{"formula": "Ga2AlCrO6", "sg": "R3, rhombohedral", "xc": "r2SCAN+U", "in-plane (ab) electron effective mass [mₑ]": 3.5, "electron mass parallel to the c-axis [mₑ]": 3.4}
{"formula": "KAgNpBr6", "sg": "P-31c, trigonal", "xc": "r2SCAN+U", "⟨V_Bader⟩(K) [Å³]": 23.0, "⟨V_Bader⟩(Ag) [Å³]": 20.5, "⟨V_Bader⟩(Np) [Å³]": 19.6, "⟨V_Bader⟩(Br) [Å³]": 41.6}
{"formula": "Cs3KRu2O8", "sg": "P-3m1, trigonal", "xc": "r²SCAN", "hull distance [meV per atom]": 1, "energy of cohesion [eV per atom]": 4.23, "ρ_calc [g cm⁻³]": 4.26}
{"formula": "Tl4La3PuS8", "sg": "R-3m, rhombohedral", "xc": "r2SCAN+rVV10", "hull distance [meV per atom]": 10, "energy of cohesion [eV per atom]": 4.83, "ρ_calc [g cm⁻³]": 6.35, "DFT+SOC formation energy [eV per atom]": -1.636}
{"formula": "Ti2NbMo", "sg": "C2/m", "xc": "r²SCAN", "distance between the nearest niobium and molybdenum atoms [angstrom]": 2.66, "distance between the nearest titanium and molybdenum atoms [angstrom]": 2.68, "Ti–Ti nearest-neighbor distance [angstrom]": 2.85}
{"formula": "K2InPuCl6", "sg": "P2_1/c, monoclinic", "xc": "r2SCAN+U", "hull distance [meV per atom]": 44, "ρ_calc [g cm⁻³]": 3.34}
{"formula": "Ba3Ag2Zn2P4", "sg": "P-3m1, trigonal", "xc": "r2SCAN+rVV10", "real permittivity ε′ at 633 nm": 17, "Im(ε) at 633 nm": 6.7}
{"formula": "Fe2Ni7", "sg": "P-31m, trigonal", "xc": "r²SCAN", "ħω_p (intraband, unscreened) [eV]": 6.23, "lowest of the three principal unscreened plasma energies [eV]": 5.95, "position of the lowest plasmon resonance [eV]": 11.74, "LSPR quality factor −ε′/ε″ (λ = 633 nm)": 0.47, "solar absorptance of an opaque sample [%]": 30, "luminous transmittance T_lum for a 10 nm thin film [%]": 18}
{"formula": "HfMoN2", "sg": "Pnma", "xc": "r²SCAN", "average volume per atom [A^3/atom]": 10.8}
{"formula": "ScTiCoNi", "sg": "F-43m, cubic", "xc": "r²SCAN", "Fermi-level DOS projected onto Sc 3d orbitals (per eV per Sc atom)": 0.55, "Fermi-level DOS projected onto Ti 3d orbitals (per eV per Ti atom)": 1.22, "Fermi-level DOS projected onto Co 3d orbitals (per eV per Co atom)": 0.45, "Fermi-level DOS projected onto Ni 3d orbitals (per eV per Ni atom)": 1.08}
{"formula": "Li3SbS3", "sg": "Pna21", "xc": "r²SCAN", "r²SCAN bandgap excluding SOC [eV]": 2.69}
{"formula": "Fe6Ni5Ir", "sg": "Cmmm, orthorhombic", "xc": "r2SCAN + SOC", "anisotropy constant K [MJ/m³]": 1.90, "magnetocrystalline anisotropy energy [meV per magnetic atom]": 0.15, "magnetocrystalline anisotropy field μ₀H_A [T]": 2.7, "magnetic hardness parameter": 0.86, "BH_max limit [kJ/m³]": 643, "spin magnetization μ₀M [T]": 1.80}